We ran PBEsol on a (001) surface slab of ScVSb (thickness: approx. 13 Å, indexing: ordered cell, substitution: Y for outermost Sc) and found that its average distance from each atom to its closest neighbor is 2.711 Å, its thickness between the outermost atoms is 11.35 Å and its nearest-neighbor distance between a substituted site and the rest of the film is 2.998 Å.
When Ti7VMo4Co4 (Amm2) (intermediate pair configuration) is calculated with r2SCAN, the minimum V–V separation is 4.291 Å.
We ran PBEsol on a (110) slab of TiVZn4 (P4/mmm) (7.7 Å thick layer) and found that its N(E) within ~0.2 eV of EF is 0.710 states/eV per atom, its spin polarization ratio near the Fermi energy is -8.19 % and its maximum local spin moment is 0.771 μB.
We ran HSE06 on the (100) surface of TaCo5 (Cmmm) (3.6 Å film) (remark: doubtful) and found that its spin polarization ratio near the Fermi energy is 33.63 %.